Computed values

At the RPBE//r²SCAN+rVV10 level, the etch step (*Si)3SiF + H2O(g) → (*Si)3Si(OH) + HF(g) (H2O replacing F) on Si(111) surface with each topmost Si atom bonded to one F atom (1.15 nm² slab model) (remark: not checked against measurements) shows an adsorption energy before reaction (negative if bound) of 0.27 eV, a reaction energy (from the separated reactants to the separated products) of 0.33 eV, a reaction energy (from the separated reactants to the adsorbed products, before desorption) of 0.52 eV and a desorption energy of the gaseous product of -0.19 eV. At the HSE06-D3(BJ)//r²SCAN+rVV10 level, the reaction O-H* + SiH3(NiPr2) → O-SiH3* + HNiPr2 (first ligand exchange) on α-cristobalite SiO2(101) with 4.9 single silanols per nm² (1.63 nm² cell) (remark: not checked against measurements) shows an adsorption energy before reaction (negative if bound) of -0.85 eV, a reaction energy (from the separated reactants to the separated products) of -0.78 eV, a reaction energy (from the separated reactants to the adsorbed products, before desorption) of -1.22 eV and a desorption energy of the gaseous product of 0.44 eV.